When an O atom (bonded to 3 In and 1 Ga; 2.72 Å from the defect) at interstitial H (charge -1; as a hydroxyl; nearest metals Zn at 2.5 Å, Ga at 2.6 Å, Ga at 2.6 Å, Zn at 2.7 Å and In at 3.0 Å) in amorphous InGaZnO$_{4}$ is calculated with r2SCAN (remark: such values missed their lab check; a learned potential made the glass; it may ionize in a larger cell; metals trap two of the electrons, and in HSE06 such forms are almost never as stable as charge +1; includes a lasting rearrangement of the glass), the electric quadrupole coupling constant C_Q of the O-17 nucleus is 1.56 MHz and the η$_{Q}$ is 0.10.